Calculated properties

| Formula | Symmetry | Case | Method | Remark | Result | expt. |
|---|---|---|---|---|---|---|
| Ba₂MnPt₂ | P3̄m1, #164 | - | r2SCAN+rVV10 | - | average volume per atom 32.4 Å^3/atom | - |
| FeBe₃ | P6₃/mmc, #194 | - | a learned potential, on a structure that the potential relaxed and DFT didn't | - | V_MLIP (MLIP-relaxed geometry, not DFT-relaxed) 8.35 Å^3/atom; E_f (MLIP energy and geometry, not DFT-relaxed) -0.113 eV/atom; ΔE_MLIP vs. competing phases (MLIP-relaxed, not DFT-relaxed) 60 meV atom⁻¹ | - |
| Bi₂GeS₄ | R3̄m, #166 | - | r2SCAN+D4 | - | total magnetic moment per atom 0.00 μ_B/atom | - |
| Ba3VSe5 | I4/mcm | - | r2SCAN+rVV10 | the magnetic order is undecided | maximum on-site magnetic moment 0.97 μB; saturation magnetisation μ_0M_s 0.04 T | - |
| CaNiSi2O6 | C2/c | - | r2SCAN+U | - | calculated density 3.81 g/cm³; ΔE vs. competing phases -15 meV atom⁻¹ | - |
| Ag₄PbMg₁₃In₂Te₂₀(310) surface | I4̄, #82 | - | r2SCAN+rVV10 | may be polar | specific surface energy 0.46 J m-2 | - |
| Sc₂Hf₅Nb₃C₁₀ | C2/m, #12 | - | r2SCAN meta-GGA | - | calculated electronic band gap 0.00 eV | - |
| Ca₂LaAl₃Sn₂O₁₂ | I4₁/acd, #142 | - | HSE06 hybrid DFT | - | calculated electronic band gap 5.55 eV | - |
| Cs₂O | Fd3̄m, #227 | - | r2SCAN+rVV10 | - | E_form -1.19 eV/atom | Cs2O (R-3m): formation enthalpy = -82.1 kcal/mol (298 K) |
| Sr₂BeZn₃P₄(022̄1) surface | P3̄m1, #164 | - | r2SCAN meta-GGA | - | specific surface energy 0.46 J m-2 | - |
| MgNb₂O₆ | C2/m, #12 | - | DFT (PBEsol) | - | calculated density 4.58 g/cm³; ΔE vs. competing phases 67 meV atom⁻¹ | MgNb2O6 (columbite, Pbcn): density = 5.04 g/cm³ |
| BaMn₂AsN | Cmcm, #63 | - | r2SCAN meta-GGA | - | E_form -0.80 eV/atom | - |
| Tm₃Ru₂Ge₃ | Cmcm, #63 | - | r2SCAN meta-GGA | - | average volume per atom 19.2 Å^3/atom | - |
| TiGeSi | Cmcm | (021) surface | r2SCAN meta-GGA | - | workfunction 4.69 eV | - |
| Li₂Ca(CO₃)₂·2H₂O(100) surface | P2₁/c, #14 | - | HSE06, as a correction to r2SCAN+rVV10 | - | IP (HSE06) 7.01 eV; E_vac − EC (HSE06) -0.13 eV | - |
| Li₂ZnF₄ | R3̄, #148 | - | r2SCAN meta-GGA | - | E_form -2.86 eV/atom | - |
| Ba₁₆Ru₃O₂₀ | Immm, #71 | - | r2SCAN meta-GGA | the magnetic order is undecided | maximum on-site magnetic moment 1.27 μB; saturation magnetisation μ_0M_s 0.00 T; magnitude of the spin polarisation P at the Fermi energy 0.00 %; energy gain of the FM state over the most stable alternative spin configuration -1 meV per magnetic atom | - |
| LuCuZnSe₃ | R3m, #160 | - | DD-r2SCANH with spin-orbit coupling | - | Eg^dir − Eg (DD-r2SCANH) 0.36 eV | - |
| Hf₄AlPb₂N₂ | P6₃/mmc, #194 | - | r2SCAN+rVV10 | - | average volume per atom 18.5 Å^3/atom | - |
| Mg₆Ni₁₃Rh₃Si₇ | R3m, #160 | - | r2SCAN meta-GGA | - | bulk modulus 167 GPa | - |
| CrVN2 | P63/mmc | - | r2SCAN meta-GGA | - | G 232 GPa; Young's modulus of elasticity 552 GPa | - |
| SiNF | R3m, #160 | - | r2SCAN+rVV10 | - | G 48 GPa; Young's modulus of elasticity 122 GPa | - |
| KSr₄P₂I₃ | Immm, #71 | Te_I defect | r2SCAN meta-GGA | - | width of the acceptor-related luminescence band at room temperature 0.35 eV | - |
| rhombohedral graphite (C) | R-3m | - | r2SCAN+D4 | - | total magnetic moment per atom 0.00 μ_B/atom | - |